compound & system & functional & remark & result \\
\hline
clean Si(100)-p(2×2) with buckled dimers & Cl atom (in Cl2Zr; bonded to Zr; one of 2 alike) of reacted ZrCl4 (split into Cl2Zr (on Si) and 2 × Cl (on Si)), 0.85 nm⁻² coverage & r2SCAN ΔSCF on r2SCAN+rVV10 geometries & not checked against measurements; other products may be lower & ΔE$_B$(Cl 2p3/2) relative to Zr-bonded Cl in ZrCl$_4$ gas -2.13 eV; Cl 2p3/2 initial-state shift vs. Zr-bound Cl in ZrCl$_4$(g) -0.40 eV; Cl 2p3/2 BE shift due to final-state effects, referenced to Cl bound to Zr in ZrCl$_4$ vapor -1.73 eV \\
adsorbate-free β-Si$_3$N$_4$(10$\bar{1}$0) & Cl atom (bonded to Si of the surface; one of 2 alike) of reacted HfCl4 (split into Cl2Hf (on N and Si) and 2 × Cl (on Si)), 0.76 nm⁻² coverage & HSE06 ΔSCF on r2SCAN+rVV10 geometries & not checked against measurements; other products may be lower & ΔE$_B$(Cl 2p3/2) relative to Hf-bonded Cl in HfCl$_4$ gas -0.72 eV \\
bare amorphous Al2O3 & Cl atom (in Cl3Hf; bonded to Hf; Cl-Hf 2.35 Å) of reacted HfCl4 (split into Cl3Hf (on Al and O) and Cl (on Al)), coverage 0.90 per nm² & r2SCAN ΔSCF on r2SCAN+rVV10 geometries & not checked against measurements; one small patch, and a learned potential made the glass; other products may be lower & ΔE$_B$(Cl 2p3/2) relative to Hf-bonded Cl in HfCl$_4$ gas -1.14 eV; Cl 2p3/2 initial-state shift vs. Hf-bound Cl in HfCl$_4$(g) -0.29 eV; Cl 2p3/2 BE shift due to final-state effects, referenced to Cl bound to Hf in HfCl$_4$ vapor -0.85 eV \\
pristine Co(0001) & Cl atom (bonded to Hf, and to 2 Co of the surface; one of 2 alike) of intact adsorbed HfCl4, 1.19 nm⁻² coverage & RPBE ΔSCF on r2SCAN+rVV10 geometries & not checked against measurements & ΔBE(Cl 2p3/2) vs. Cl bonded to Hf in HfCl$_4$(g) (adsorbate-free surface work function Φ added) -2.32 eV \\
α-cristobalite SiO$_2$(101) surface with 4.9 single silanol groups per nm² & Cl atom (in Cl2HfO; bonded to Hf; accepting an H bond from O; one of 2 alike) of the adsorbed product of the step O-HfCl3* + O → O-HfOCl2* + Cl (earlier: HfCl4 binds at O-H and loses Cl as HCl), 0.61 nm⁻² coverage & PBEsol ΔSCF on r2SCAN+rVV10 geometries & not checked against measurements; the product may have lower forms & ΔE$_B$(Cl 2p3/2) relative to Hf-bonded Cl in HfCl$_4$ gas -1.11 eV \\
pristine W(110) & Cl atom (bonded to Mo, and to W of the surface; one of 2 alike) of intact adsorbed MoCl5, 0.88 nm⁻² coverage & PBEsol ΔSCF on r2SCAN+rVV10 geometries & not checked against measurements; may be in another magnetic state; at best metastable, as a reacted form is lower & ΔBE(Cl 2p3/2) vs. Cl bonded to H in HCl(g) (adsorbate-free surface work function Φ added) -3.72 eV \\
pristine surface of amorphous InGaZnO$_4$ & Cl atom (bonded to Mo, and to In of the surface) of intact adsorbed MoO2Cl2, 0.86 nm⁻² coverage & HSE06 ΔSCF on r2SCAN+rVV10 geometries & not checked against measurements; one small patch, and a learned potential made the glass; partly dissociated, with a bond stretched by over 18%; at best metastable, as a reacted form is lower & ΔE$_B$(Cl 2p3/2) relative to Mo-bonded Cl in MoO$_2$Cl$_2$ gas -1.63 eV \\
clean NiSi(010) (Pnma setting, b the shortest axis) & Cl atom (bonded to Si, and to Si of the surface) of intact adsorbed SiMeCl3, 0.89 nm⁻² coverage & RPBE ΔSCF on r2SCAN+rVV10 geometries & not checked against measurements; the thin slab distorts; the surface is metastable, as it has a lower form; at best metastable, as a reacted form is lower & core-level Cl 2p3/2 binding-energy shift (relative to Cl bonded to Si in gaseous SiMeCl3, after adding the adsorbate-free surface's work function) -1.95 eV \\
pristine Ru(0001) & Cl atom (in Cl3Mo; bonded to Mo, and to 2 Ru of the surface) of the adsorbed product of the step MoCl4* → MoCl3* + Cl* (earlier: MoCl5 dissociates at its bond to Cl), 0.99 nm⁻² coverage & r2SCAN ΔSCF on r2SCAN+rVV10 geometries & not checked against measurements; the product may have lower forms & ΔBE(Cl 2p3/2) vs. Cl bonded to H in HCl(g) (adsorbate-free surface work function Φ added) -3.64 eV; Cl 2p3/2 BE shift, initial-state part (adsorbate-free surface WF added, reference: Cl bonded to H in gas-phase HCl) 0.84 eV; core-hole screening part of the Cl 2p3/2 CLS relative to Cl bonded to H in an isolated HCl molecule, with the pre-adsorption surface work function added to the binding energy -4.48 eV \\
pristine Ir(111) & Cl atom (bonded to Mo) of intact adsorbed MoOCl4, 0.98 nm⁻² coverage & PBEsol ΔSCF on r2SCAN+rVV10 geometries & not checked against measurements; partly dissociated, with a bond stretched by over 18%; at best metastable, as a reacted form is lower; a charge-transfer final state, so the main line may lie higher & ΔBE(Cl 2p3/2) vs. Cl bonded to Mo in MoOCl$_4$(g) (adsorbate-free surface work function Φ added) -2.40 eV \\
bare CoSi2(111), ending in a Si-Co-Si trilayer & Cl atom (bonded to Si of the surface) of reacted TaCl5 (split into Cl3Ta (on Co and Si), Cl (on Si) and Cl (on Co and Si)), coverage 0.91 per nm² & PBEsol ΔSCF on r2SCAN+rVV10 geometries & not checked against measurements; other products may be lower & core-level shift (CLS) of Cl 2p3/2, after addition of the surface's pre-adsorption work function, with respect to the mean over the distinct Cl atoms bound to Ta in the free TaCl$_5$ molecule -2.33 eV \\
Mo(110) with half a monolayer of O adsorbed at three-fold hollows in a (2×1) pattern & Cl atom (in Cl3Ti; bonded to Ti, and to Mo of the surface) of the adsorbed product of the step TiCl4 → TiCl3* + Cl*, 0.89 nm⁻² coverage & r2SCAN ΔSCF on r2SCAN+rVV10 geometries & not checked against measurements; the product may have lower forms & ΔBE(Cl 2p3/2) vs. Cl bonded to Ti in TiCl$_4$(g) (adsorbate-free surface work function Φ added) -2.16 eV; Cl 2p3/2 BE shift, initial-state part (adsorbate-free surface WF added, reference: Cl bonded to Ti in gas-phase TiCl$_4$) 0.29 eV; core-hole screening part of the Cl 2p3/2 CLS relative to Cl bonded to Ti in an isolated TiCl$_4$ molecule, with the pre-adsorption surface work function added to the binding energy -2.45 eV \\